r²SCAN+rVV10 run on antiparallel bilayer of Bi2Se3 sliding from AbCaB CbAcB to AbCaB AcBaC stacking, sites lettered from the bottom, anions in capitals (remark: not checked against measurements) finished: Δ(V_vac,top − V_vac,bottom) = -24.4 mV, 2D ferroelectric polarization (half the magnitude of the out-of-plane dipole change per area on switching) = 0.108 pC/m, Eb = 17.88 meV/Å^2, interlayer sliding barrier = 25.70 meV per unit cell, sliding energy barrier per unit area = 1.742 meV/Å^2, maximum interlayer shear stress = 374 MPa
HSE06-D3(BJ) on r²SCAN+rVV10 geometries run on an antiparallel bilayer of CdI2-type ZnBr2 on ZrSe2 sliding from AbC AcB to AbC BaC stacking, sites lettered from the bottom, anions in capitals, strained to a common lattice (remark: not checked against measurements) finished: Δ(V_vac,top − V_vac,bottom) = -50.4 mV, 2D ferroelectric polarization (half the magnitude of the out-of-plane dipole change per area on switching) = 0.223 pC/m
HSE06-D3(BJ) on r²SCAN+rVV10 geometries run on bilayer of α-In2Se3-type Al2Te3, top layer fourfold side down and bottom layer fourfold side up, sliding from AcBbA BcCaB to AcBbA CaAbC stacking, sites lettered from the bottom, anions in capitals (remark: not checked against measurements) finished: Δ(V_vac,top − V_vac,bottom) = 27.1 mV, 2D ferroelectric polarization (half the magnitude of the out-of-plane dipole change per area on switching) = 0.120 pC/m
HSE06-D3(BJ) on r²SCAN+rVV10 geometries run on antiparallel bilayer CdI2-type PbCl2, sliding AbC AcB → AbC BaC, sites lettered from the bottom, anions in capitals (remark: not checked against measurements) finished: Δ(V_vac,top − V_vac,bottom) = 201.1 mV, 2D ferroelectric polarization (half the magnitude of the out-of-plane dipole change per area on switching) = 0.890 pC/m
HSE06-D3(BJ) on r²SCAN+rVV10 geometries run on bilayer of α-In2Se3-type In2S3, top layer fourfold side down and bottom layer fourfold side up, sliding from AcBbA BcCaB to AcBbA CaAbC stacking, under a vertical pressure of 4 GPa, sites lettered from the bottom, anions in capitals (remark: not checked against measurements; a layer's own planes slip at some shifts, so it may keep its form only by symmetry) finished: Δ(V_vac,top − V_vac,bottom) = -87.7 mV, 2D ferroelectric polarization (half the magnitude of the out-of-plane dipole change per area on switching) = 0.388 pC/m
HSE06-D3(BJ) on r²SCAN+rVV10 geometries run on antiparallel bilayer of CdI2-type ZnCl2 on PtS2 sliding from AbC AcB to AbC BaC stacking, sites lettered from the bottom, anions in capitals, strained to a common lattice (remark: not checked against measurements) finished: Δ(V_vac,top − V_vac,bottom) = -48.8 mV, 2D ferroelectric polarization (half the magnitude of the out-of-plane dipole change per area on switching) = 0.216 pC/m
HSE06-D3(BJ) on r²SCAN+rVV10 geometries run on bilayer of MoSiGeN4 (N-Ge-N-Mo-N-Si-N from the bottom) on MoSi2N4 sliding from AbBcBbA BaAcAaB to AbBcBbA CbBaBbC stacking, sites lettered from the bottom, anions in capitals, strained to a common lattice (remark: not checked against measurements) finished: Δ(V_vac,top − V_vac,bottom) = -81.0 mV, 2D ferroelectric polarization (half the magnitude of the out-of-plane dipole change per area on switching) = 0.358 pC/m
HSE06-D3(BJ) on r²SCAN+rVV10 geometries run on ZrSSe-on-ZrS2 bilayer, with the ZrSSe layer ordered Se-Zr-S upward, going from AbC AcB to AbC BaC stacking by sliding, sites lettered from the bottom, anions in capitals, strained to a common lattice (remark: not checked against measurements) finished: Δ(V_vac,top − V_vac,bottom) = -78.0 mV, 2D ferroelectric polarization (half the magnitude of the out-of-plane dipole change per area on switching) = 0.345 pC/m
HSE06-D3(BJ) on r²SCAN+rVV10 geometries run on a bilayer of α-In2Se3-type In2Te3 (fourfold side up) on α-In2Se3-type In2Te3 (fourfold side down) sliding from AbBcA BaCcB to AbBcA CbAaC stacking, sites lettered from the bottom, anions in capitals (remark: not checked against measurements; a layer's own planes slip at some shifts, so it may keep its form only by symmetry) finished: Δ(V_vac,top − V_vac,bottom) = -94.0 mV, 2D ferroelectric polarization (half the magnitude of the out-of-plane dipole change per area on switching) = 0.416 pC/m